DFT results

r2SCAN+SOC run on Ba2SrMg(110) surface (#99), t_film = 12.0 Å (remark: doubtful: it includes the strain energy of another functional's geometry) finished: surface energy σ = 0.37 J/m2
PBEsol run on RbAmO2F2(11-20) surface (#166), t_film = 6.3 Å finished: surface energy σ = 0.41 J/m2
r2SCAN run on Mo2Al (P-3m1), (10-11) surface, 8.8 Å film finished: surface energy σ = 2.53 J/m2
r2SCAN run on BaHfP2 (R-3m), (11-20) surface, 3.9 Å film finished: surface energy σ = 0.60 J/m2
PET-MAD-S 1.6 (machine-learned potential) run on CaYPt4Sn2 (P-6m2), (11-20) surface, 9.0 Å film finished: surface energy σ = 1.20 J/m2
PBEsol run on RuNi4(110) surface (#87), t_film = 11.9 Å finished: surface energy σ = 2.83 J/m2
SevenNet-l3i5 (machine-learned potential) run on Co8Al (I4/mmm), (101) surface, 9.4 Å film finished: surface energy σ = 2.39 J/m2
HSE06 run on Rh2In3(0001) surface (#164), t_film = 16.4 Å (remark: doubtful: it includes the strain energy of another functional's geometry) finished: surface energy σ = 0.98 J/m2
PET-MAD-S 1.6 (machine-learned potential) run on silver (Ag), (311)-oriented surface, t_film = 7.3 Å finished: surface energy σ = 1.10 J/m2; vs experiment: Ag (Fm-3m): mean surface energy 1.13 J/m²
BLYP run on La2YSc(11-20) surface (#160), t_film = 3.5 Å (remark: doubtful: it includes the strain energy of another functional's geometry) finished: surface energy σ = 0.86 J/m2
HSE06 run on HfTa2C2(010) surface (#71), t_film = 4.3 Å (remark: doubtful: it includes the strain energy of another functional's geometry) finished: surface energy σ = 2.58 J/m2
r2SCAN+rVV10 run on inverse perovskite Ba3GeO(100) surface (#62), t_film = 11.3 Å finished: surface energy σ = 0.58 J/m2
mBEEF run on TiW3(110) surface (#225), t_film = 4.4 Å (remark: doubtful: it includes the strain energy of another functional's geometry) finished: surface energy σ = 2.92 J/m2
PET-OMAD-S (machine-learned potential) run on silver sulfite (Ag2SO3) (#14), (001)-oriented surface, t_film = 14.1 Å finished: surface energy σ = 0.28 J/m2
PET-OMat-S (machine-learned potential) run on Ir3Ni(110) surface (#123), t_film = 7.6 Å finished: surface energy σ = 2.70 J/m2
optB88-vdW run on sodium nickel oxide (NaNiO2) (#59), (010)-oriented surface, t_film = 9.0 Å (remark: doubtful: it includes the strain energy of another functional's geometry) finished: surface energy σ = 0.47 J/m2
AM05 run on Ta2Mo2C3 (C2/m), (010) surface, 4.6 Å film (remark: doubtful: it includes the strain energy of another functional's geometry) finished: surface energy σ = 3.50 J/m2
HSE06 run on TiNiSb (F-43m), (110) surface, 8.3 Å film (remark: doubtful: it includes the strain energy of another functional's geometry) finished: surface energy σ = 1.22 J/m2
PBEsol run on SrBeSbH(11-20) surface (#156), t_film = 12.6 Å finished: surface energy σ = 0.85 J/m2
MACE-MPA-0 (machine-learned potential) run on sodium monophosphide (NaP) (#19), (001)-oriented surface, t_film = 5.0 Å finished: surface energy σ = 0.36 J/m2
MACE-MPA-0 (machine-learned potential) run on Sc4IrCoNi2(11-20) surface (#166), t_film = 8.9 Å finished: surface energy σ = 1.34 J/m2
LDA run on YZr5N6 (C2/m), (010) surface, 14.6 Å film (remark: doubtful: it includes the strain energy of another functional's geometry) finished: surface energy σ = 3.23 J/m2
HSE12s run on ZrTi2Ni9(0001) surface (#166), t_film = 6.2 Å (remark: doubtful: it includes the strain energy of another functional's geometry) finished: surface energy σ = 2.32 J/m2
HSE06 run on ZrTiTe3(010) surface (#11), t_film = 3.8 Å (remark: doubtful: it includes the strain energy of another functional's geometry) finished: surface energy σ = 0.43 J/m2